A tin-on-calcium antisite defect in dolomite-type CaSn(BO3)2 (in the growth limit that most favours this defect) was studied in r2SCAN with HSE06 band edges (remark: further charges may be stable), where its formation energy with Fermi level in mid gap equals 0.76 eV.
Within r2SCAN with HSE06 band edges, Zn on Hg's site in MgHgZn2S4 (I-42m) (in the growth that favours it most) is found to have a formation energy with Fermi level in mid gap of -0.03 eV.
Within r2SCAN with HSE06 band edges, Be vacancy in BeGeN2 (I-42d) (in equilibrium with the phases into which the crystal would decompose) is found to have a formation energy with Fermi level in mid gap of 4.79 eV.
Within r2SCAN+rVV10 with HSE06 band edges, a nitrogen-for-selenium substitution in Ag2InAlSe4 (I-4, No. 82) (in the growth limit that most favours this defect) is found to have a formation energy with Fermi level in mid gap of 2.89 eV.
A silicon-for-arsenic substitution in arsenic anhydride (P4_12_12, No. 92) (Wyckoff 4a, (x, y, z) = (0.72, 0.72, 0), μ_i fixed by the compound's decomposition products) was studied in r2SCAN with HSE06 band edges (remark: further charges may be stable), where its formation energy with Fermi level in mid gap equals 1.54 eV.
Within r2SCAN+rVV10 with HSE06 band edges, Sb on S's site in 2H-MoS2 (P63/mmc) (in the growth that favours it most) is found to have a formation energy with Fermi level in mid gap of 0.66 eV.
Within r2SCAN+rVV10 with HSE06 band edges, interstitial Mo in 3R-MoTe2 (R3m) (in the growth that favours it most) (remark: further charges may be stable) is found to have a formation energy with Fermi level in mid gap of 3.48 eV.
A nitrogen-for-tellurium substitution in CsTmZnTe3 (Cmcm, No. 63) (Wyckoff position 8f (0, 0.38, 0.55), at the chemical potential limit most favorable to the defect) was studied in r2SCAN+rVV10 with HSE06 band edges (remark: further charges may be stable), where its formation energy with Fermi level in mid gap equals 1.50 eV.
F on O's site in CaPt3O6 (Cmmm) (site 4j at 0 0.16 0.5, in the growth that favours it most) was studied in r2SCAN with HSE06 band edges (remark: further charges may be stable), where its formation energy with Fermi level in mid gap equals 2.10 eV.
An aluminum-site vacancy in barium aluminum borate difluoride (P-62c, No. 190) (in the growth limit that most favours this defect) was studied in r2SCAN with HSE06 band edges, where its formation energy with Fermi level in mid gap equals 1.85 eV.
As on Te's site in Nb3Sb2Te5 (I-43m) (site 8c at 0.34 0.34 0.34, in the growth that favours it most) was studied in r2SCAN with HSE06 band edges, where its formation energy with Fermi level in mid gap equals 0.62 eV.
A magnesium-for-gallium substitution in Ga7AlAs8 (F-43m, No. 216) (24g (0.0, 0.25, 0.25), in the defect's most favourable growth limit) was studied in r2SCAN with HSE06 band edges, where its formation energy with Fermi level in mid gap equals 0.38 eV.